DFT results

compound  space group  system  functional  remark  result
a-SiO<sub>2</sub> (4.1 OH/nm²)  -  reaction C3H9Si* + NH3 → C3H11NSi + H* at a full inhibitor layer of (dimethylamino)trimethylsilane (bound by SiMe3(NMe2) + H* → SiC3H9* + C2H7N; 2.8 per nm²), 1.45 nm² cell  r2SCAN+rVV10  one patch of a glass that a learned potential made; the slab has a lower form  length of the new H-O bond in the product 0.96 Å
amorphous InGaZnO4 of low density (5.53 g/cm³)  -  Ga atom (bonded to 4 O; 2.89 Å from the defect) at an O vacancy holding one H (charge +1; as H on metal; the missing O was bonded to 2 In and 1 Ga; nearest metals In at 2.0 Å, In at 2.2 Å, Ga at 2.9 Å, Ga at 3.1 Å and Zn at 3.2 Å)  HSE06 on r2SCAN geometries  such values missed their lab check; a learned potential made the glass  quadrupole coupling C_Q of ⁷¹Ga 15.3 MHz
Al(CH<sub>3</sub>)BrCl/Al<sub>3</sub>Ta(110) (Al-terminated)  -  -  rev-vdW-DF2  -  C-H bond length within the adsorbate 1.10 Å; Al-Cl bond length within the adsorbate 2.39 Å
a-In–Ga–Zn–O with cation ratio In:Ga:Zn = 2:1:2  -  O atom (neighbours Zn at 1.88 Å (which has 3 O), In at 2.06 Å (4 O), In at 2.13 Å (6 O); 2.95 Å from the defect) at an O vacancy (charge +1; the missing O was bonded to 1 In, 1 Ga and 1 Zn; nearest metals Zn at 1.8 Å, In at 1.9 Å, Ga at 2.4 Å, Zn at 3.0 Å and In at 3.3 Å)  HSE06 on r2SCAN geometries  not checked against measurements; a learned potential made the glass; this form is never the stable one in HSE06  isotropic ¹⁷O hyperfine coupling -68.0 MHz; principal ¹⁷O hyperfine value (smallest in size) -49.0 MHz; principal ¹⁷O hyperfine value (middle in size) -49.0 MHz; principal ¹⁷O hyperfine value (largest in size) -105 MHz
am-Al<sub>2</sub>O<sub>3</sub> with 7.2 F per nm² of surface  -  ligand transfer F* + Hacac → acac* + HF, which hands acac to a top Al atom (originally bonded to 2 O and 2 F), 1.11 nm² cell  HSE06-D3(BJ)//r2SCAN+rVV10  r2SCAN+rVV10 missed its lab check on barriers; a higher saddle may lie on the way; one patch of a glass that a learned potential made; the barrier may be largely the molecule's release from another site; the surface is metastable, as it has a lower form  activation barrier (from the adsorbed state) 1.34 eV; transition-state energy (relative to the separated reactants) -0.37 eV; reverse barrier (from the adsorbed products) 0.08 eV
bare monoclinic HfO2(001)  -  surface Hf atom (bonded to 6 O, and to O of the adsorbate; 1.2 Å below the adsorbate-free surface's top heavy atom) beside intact adsorbed acetic acid, coverage 0.95 per nm²  r2SCAN on r2SCAN+rVV10 geometries  the surface is metastable, as it has a lower form; at best metastable, as a reacted form is lower; a bond of the surface opens  Bader charge of Hf (ground state) 2.64 e; Bader charge of Hf (with the core hole, counting its charge) 2.79 e
MgO  Fm-3m  interstitial H next to interstitial H, charge +1, spin 1/2, about D2h symmetry, nucleus: H with 1 O at 1.11 Å, 1 H at 1.27 Å and 2 Mg at 1.91 Å, part of the defect, 1.11 Å from the atom with the most spin, mean of 2 alike  PBEsol on HSE06 geometries  this charge is never the stable one  isotropic ¹H hyperfine coupling a 146 MHz; axial ¹H hyperfine coupling b (A∥ = a + 2b) 38.3 MHz; net spin on the atom (in its Voronoi cell) 0.198 electrons
TiCl<sub>4</sub> on clean Ru(10-10)  -  coverage 1.09 per nm², intact  r2SCAN+rVV10  -  deformation energy of the surface 0.21 eV; deformation energy of the adsorbate 4.42 eV; interaction energy of the deformed adsorbate and surface -9.36 eV; nonlocal dispersion term of the adsorption energy -0.84 eV; zero-point energy change on adsorption 0.00 eV; highest harmonic wavenumber of the adsorbate 289 cm-1